DFT (r2SCAN) predicts that C4SiW3 [P-43m, no. 215] has a density of states within about 0.4 eV of the Fermi level of 0.455 states/eV per atom.
DFT (r2SCAN) gives neutral interstitial B in δ-Al3Pd2 [P-3m1, no. 164] (30-atom cell) a density of states within about 0.4 eV of the Fermi level of 0.244 states/eV per atom.
DFT (PBE) gives Cl substituting for O in CuO [P4_2/mmc, no. 131] (under +1% of biaxial strain in the (001) plane, 6.25% Cl) a density of states within about 0.4 eV of the Fermi level of 0.599 states/eV per atom.
GFN1-xTB (tight binding) gives CGe3Si4 [P-43m, no. 215] a density of states within about 0.4 eV of the Fermi level of 0.161 states/eV per atom.
DFT (r2SCAN) gives Pd2Si2Th [I4/mmm, no. 139] a density of states within about 0.4 eV of the Fermi level of 0.444 states/eV per atom.
DFT-LDA gives a neutral Cu-on-Si antisite (next to 3 Cu and 6 Sc) in ScCuSi [P31m] (27-atom cell) a density of states within about 0.4 eV of the Fermi level of 0.386 states/eV per atom.
DFT (PBEsol) predicts that a neutral Ni-on-Hf antisite in SrHfNi2Sb2 [R3m] (24-atom cell) (remark: doubtful) has a density of states within about 0.4 eV of the Fermi level of 0.457 states/eV per atom.
DFT (PBE) predicts that bcc Fe has a density of states within about 0.4 eV of the Fermi level of 0.934 states/eV per atom, a spin polarisation near the Fermi level of 30.85 % and a largest spin moment on one atom of 2.200 μB. Experiment gives it an ordered moment of 2.18 μB (for Fe, spin moment, 3d plus 4s, neutron diffraction).
DFT (r2SCAN) predicts that C substituting for N in WC-type NNb (under -0.5% of biaxial strain in the (0001) plane, 12.5% C) (remark: doubtful) has a density of states within about 0.4 eV of the Fermi level of 0.232 states/eV per atom.
DFT (PBE) gives C6NbTa2Ti3 [P2/m, no. 10] a density of states within about 0.4 eV of the Fermi level of 0.295 states/eV per atom.
DFT (PBEsol) gives P substituting for C in C2GeSi3 [Imm2, no. 44] (25% P) a density of states within about 0.4 eV of the Fermi level of 0.156 states/eV per atom.
PBE+D3(BJ) predicts that S4TaW [P-6m2, no. 187] has a density of states within about 0.4 eV of the Fermi level of 0.331 states/eV per atom.